{"compound": "hydroxylated α-cristobalite SiO2(101) with 4.9 single silanols per nm²", "system": "reaction O-SiMe3* + N2O → O-SiMe2(OMe)* + N2 (oxidant's insertion; following O-H* + SiMe3(NMe2) → O-SiMe3* + HNMe2; the grafted Si is bonded to one O of the surface), 1.63 nm² surface cell", "method": "ωB97M-V//r2SCAN+rVV10", "remark": "not checked against measurements", "energy of adsorption before reaction, with negative values for bound states [eV]": -0.32, "reaction energy ΔE, separated reactants → separated products [eV]": -3.62, "overall reaction energy at the best site found, separated reactants to separated products [eV]": -3.68, "reaction energy from separated reactants to adsorbed products, before desorption [eV]": -3.77, "desorption energy E_des (gaseous product) [eV]": 0.16}
{"compound": "the reaction CH2C* → CH2* + C* on Ni-terminated δ-Ni2Si(100) (axes b < a < c)", "method": "r2SCAN+rVV10//rev-vdW-DF2", "remark": "the same calculation in rev-vdW-DF2 missed its lab check", "forward activation barrier from the adsorbed reactant [eV]": 1.62}
{"compound": "Li–Os pair (neutral atoms, isolated)", "system": "lowest electronic state found, unrestricted calculation", "method": "scalar-relativistic r2SCAN", "difference between the numbers of majority- and minority-spin electrons at 0.125 Å": 1, "difference between the numbers of majority- and minority-spin electrons at 0.15 Å": 1, "difference between the numbers of majority- and minority-spin electrons at 0.2 Å": 1, "difference between the numbers of majority- and minority-spin electrons at 0.25 Å": 1, "difference between the numbers of majority- and minority-spin electrons at 0.3 Å": 1, "difference between the numbers of majority- and minority-spin electrons at 0.35 Å": 1}
{"compound": "electron ionization of gaseous Zn(SiH3)2 with neutral loss of Zn(SiH3) to leave SiH3⁺ and 2 free electrons", "method": "ωB97M-V//ωB97X-D3(BJ)", "remark": "not checked against measurements", "thermodynamic threshold (T = 0 K) [eV]": 10.86}
{"compound": "aqueous cleavage of the Si-O bond of SiF-O at a corner of the cage Si4O6, whose other corners bear H (a cluster model of SiO2) by F⁻", "system": "plus 3 explicit H2O, etchant conc. 1 M, proceeding associatively", "method": "ωB97M-V/SMD//B3LYP-D4", "remark": "this method missed its lab check; rough, as its top isn't a saddle", "Gibbs energy of activation at 25 °C taken as the largest increase from the reactants or any preceding minimum [kJ/mol]": 42.9, "log10 k (Eyring, per bond, k in s⁻¹, 25 °C, 1 M etchant)": 5.3}
{"compound": "HfSiO4", "space_group": "I41/amd", "system": "N on O's site, charge -1", "method": "r2SCAN meta-GGA", "remark": "such values missed their lab check, which had only other elements; the frozen core may make Hf's shifts 10 to 20% too large", "Hf 4f XPS binding energy shift from the pristine host (initial-state approximation, one atom 2.0 Å away from the defect center) [eV]": -0.97, "Hf 4f XPS binding energy shift from the pristine host (initial-state approximation, one atom 2.1 Å away from the defect center) [eV]": -0.79}
{"compound": "rhombohedral lanthanum aluminate", "system": "(N_{O}–V_{La}) defect complex, charge +2, C1 symmetry, atom: the defect's N, with 2 O and 1 La as neighbours", "method": "r2SCAN meta-GGA", "remark": "the structure may be metastable in r2SCAN; further local modes may be missing", "Einstein frequency along the stiffest axis (all other atoms fixed) [cm⁻¹]": 960, "Einstein-oscillator wavenumber ν̃_E for one atom vibrating along its second-stiffest axis in an otherwise rigid lattice [cm⁻¹]": 873, "Einstein-oscillator wavenumber ν̃_E for one atom vibrating along its axis of smallest force constant in an otherwise rigid lattice [cm⁻¹]": 383}
{"compound": "LaPt4Ge12", "space_group": "Im-3", "system": "DFT-r2SCAN optimised crystal structure", "method": "r2SCAN meta-GGA", "⟨vF⟩ [×10⁵ m/s]": 4.50}
{"compound": "IrAl", "space_group": "Pm-3m", "system": "interstitial oxygen (O_{i}) diffusion, p(O2) = 1 bar, dilute-solution approximation, compound formation neglected", "method": "r2SCAN+rVV10 + harmonic transition-state theory on rescaled r2SCAN geometries and vibrations", "remark": "not checked against measurements; the real crystal is probably full of vacancies, unlike this ideal one", "log₁₀[Φ/(atoms m⁻¹ s⁻¹)] at 100 °C": 0.9, "log₁₀[Φ/(atoms m⁻¹ s⁻¹)] at 400 °C": 8.4, "log₁₀[Φ/(atoms m⁻¹ s⁻¹)] at 800 °C": 11.9}
{"compound": "wurtzite aluminum nitride", "system": "Ag_{Al}, direction-averaged, q = -2, n_def = 1e20 cm⁻³, carrier-phonon scattering not included", "method": "HSE06 (partly with r2SCAN force constants) + T-matrix and Boltzmann transport", "remark": "the same calculation in r2SCAN missed its lab check on dopants that give free carriers; from a small supercell, whose images affect the defect strongly", "κ_lat at 300 K with the defects modeled as pure mass disorder [W/mK]": 147}
{"compound": "InGaZnO4 in the amorphous phase", "system": "O atom (neighbours In at 2.11 Å (which has 5 O), In at 2.12 Å (5 O), In at 2.13 Å (5 O); 2.81 Å from the defect) at an O vacancy (charge 0; the missing O was bonded to 1 In, 1 Ga and 1 Zn; nearest metals Ga at 1.7 Å, Zn at 1.8 Å, In at 2.4 Å, Zn at 3.2 Å and In at 3.4 Å), broadening of 1 eV, energy axis shifted so the ZnO peak matches experiment", "method": "r2SCAN with half a core hole", "remark": "such values missed their lab check; a learned potential made the glass", "photon energy at which the O K-edge absorption cross section first reaches 0.25 Mb [eV]": 531.09, "center of mass of the O K-edge XAS spectrum between 528 and 548 eV [eV]": 538.30, "E_peak (O K-edge XAS, peak 1 of 3) [eV]": 532.9, "hν at the 2nd of 3 O K-edge absorption maxima [eV]": 539.2, "O K-edge absorption peak energy (3rd of 3 peaks) [eV]": 543.9}
{"compound": "otherwise H-covered Ge(110)", "system": "band of the antisymmetric Si-H stretch of SiH3 bonded to Ge (one mode per cell) at the reacting site before the step SiH3* → SiH* + H2(g) (at two bonded surface atoms (Ge-SiH3 and Ge-H)), 1.4 nm² cell", "method": "rev-vdW-DF2", "mean bond length ⟨r⟩ of the stretching bonds [Å]": 1.497}
{"compound": "clean NiAl(110) slab", "system": "C atom (in a molecule with no bond to the surface; bonded to H, 2 C and Ru; one of 8 alike) of intact adsorbed Ru(EtCp)2, coverage = 1.08/nm2", "method": "r2SCAN on r2SCAN+rVV10 geometries", "remark": "the hole is probably overscreened in this small cell", "Q_Bader of C (final state, incl. core-hole charge) [e]": -1.21, "Bader electron gain ΔN of the adsorbate in response to core ionization (overestimates the transferred charge)": 0.29}
{"compound": "gaseous HNEtMe", "system": "name: ethylmethylamine", "method": "ωB97X-D3(BJ)", "ZPE correction [eV]": 3.311}
{"compound": "HfO2 in the monoclinic P21/c phase with cation-site fractions of 3.12% Y and 3.12% Gd and a compensating O-site vacancy fraction of 1.56%", "system": "σ = 0, single SQS configuration, Hf30YGdO63", "method": "r2SCAN+rVV10", "average effective coordination number of O": 3.4, "average bond length of O [Å]": 2.131}
{"compound": "adatom of H on the Se face on free-standing monolayer WSSe (Janus 2H)", "method": "dielectric-dependent range-separated hybrid r2SCAN", "ground-state charge for electron chemical potential at midgap [e]": 0.00, "largest stable q (signed) [e]": 1, "lowest thermodynamically stable charge state [e]": -1}